{"formula": "AlB2", "sg": "P6/mmm, no. 191", "case": "(11-20) top surface, current in that plane and perpendicular to [0001], single crystal with fully diffuse surfaces", "xc": "r2SCAN + a Boltzmann size-effect model", "remark": "not checked against measurements; its bulk resistivity comes from a calculation that missed its lab check", "line resistivity at 295 K (5 nm CD, aspect ratio 1) [μΩ·cm]": 26.7, "line resistivity at 295 K (10 nm CD, aspect ratio 1) [μΩ·cm]": 15.6, "line resistivity at 295 K (20 nm CD, aspect ratio 1) [μΩ·cm]": 9.84}
{"formula": "C40 VSi2", "case": "(10-10) top surface, current along [-12-10], single crystal with fully diffuse surfaces", "xc": "r2SCAN + a Boltzmann size-effect model", "remark": "not checked against measurements; its bulk resistivity comes from a calculation that missed its lab check", "line resistivity at 295 K (5 nm CD, aspect ratio 1) [μΩ·cm]": 99.9, "line resistivity at 295 K (10 nm CD, aspect ratio 1) [μΩ·cm]": 84.7, "line resistivity at 295 K (20 nm CD, aspect ratio 1) [μΩ·cm]": 77.0}
{"formula": "AlB2-type MgB2", "sg": "P6/mmm, no. 191", "case": "(10-11) top surface, current along [-12-10], single crystal with fully diffuse surfaces", "xc": "r2SCAN + a Boltzmann size-effect model", "remark": "not checked against measurements; its bulk resistivity comes from a calculation that missed its lab check", "line resistivity at 295 K (5 nm CD, aspect ratio 1) [μΩ·cm]": 24.1, "line resistivity at 295 K (10 nm CD, aspect ratio 1) [μΩ·cm]": 16.0, "line resistivity at 295 K (20 nm CD, aspect ratio 1) [μΩ·cm]": 11.4}
{"formula": "HfCo2Si2", "sg": "I4/mmm", "case": "(110) top surface, current along [1-10], single crystal with fully diffuse surfaces", "xc": "r2SCAN + a Boltzmann size-effect model", "remark": "not checked against measurements; its bulk resistivity comes from a calculation that missed its lab check", "line resistivity at 295 K (5 nm CD, aspect ratio 1) [μΩ·cm]": 52.6, "line resistivity at 295 K (10 nm CD, aspect ratio 1) [μΩ·cm]": 35.5, "line resistivity at 295 K (20 nm CD, aspect ratio 1) [μΩ·cm]": 26.5}
{"formula": "YNi2Ge2", "sg": "I4/mmm, no. 139", "case": "(111) top surface, current along [1-10], single crystal with fully diffuse surfaces", "xc": "r2SCAN + a Boltzmann size-effect model", "remark": "not checked against measurements; its bulk resistivity comes from a calculation that missed its lab check", "line resistivity at 295 K (5 nm CD, aspect ratio 1) [μΩ·cm]": 54.5, "line resistivity at 295 K (10 nm CD, aspect ratio 1) [μΩ·cm]": 42.2, "line resistivity at 295 K (20 nm CD, aspect ratio 1) [μΩ·cm]": 35.6}
{"formula": "V3B2", "sg": "P4/mbm", "case": "(001) top surface, current along [100], single crystal with fully diffuse surfaces", "xc": "r2SCAN + a Boltzmann size-effect model", "remark": "not checked against measurements; its bulk resistivity comes from a calculation that missed its lab check", "line resistivity at 295 K (5 nm CD, aspect ratio 1) [μΩ·cm]": 57.3, "line resistivity at 295 K (10 nm CD, aspect ratio 1) [μΩ·cm]": 34.3, "line resistivity at 295 K (20 nm CD, aspect ratio 1) [μΩ·cm]": 22.6}
{"formula": "Ni2TaAl", "sg": "Fm-3m", "case": "(111) top surface, current along [10-1], single crystal with fully diffuse surfaces", "xc": "RPBE + a Boltzmann size-effect model", "remark": "not checked against measurements; its bulk resistivity comes from a calculation that missed its lab check; the lattice has imaginary phonons at 295 K in one or more functionals", "line resistivity at 295 K (5 nm CD, aspect ratio 1) [μΩ·cm]": 88.9, "line resistivity at 295 K (10 nm CD, aspect ratio 1) [μΩ·cm]": 74.8, "line resistivity at 295 K (20 nm CD, aspect ratio 1) [μΩ·cm]": 68.2}
{"formula": "body-centered cubic V", "case": "averaged over orientations, single crystal with fully diffuse surfaces", "xc": "r2SCAN + a Boltzmann size-effect model", "remark": "not checked against measurements; the mean free path is too short for Boltzmann transport to be reliable", "line resistivity at 295 K (5 nm CD, aspect ratio 1) [μΩ·cm]": 36.0, "line resistivity at 295 K (10 nm CD, aspect ratio 1) [μΩ·cm]": 32.6, "line resistivity at 295 K (20 nm CD, aspect ratio 1) [μΩ·cm]": 31.0, "line resistivity at 295 K (50 nm CD, aspect ratio 1) [μΩ·cm]": 30.1}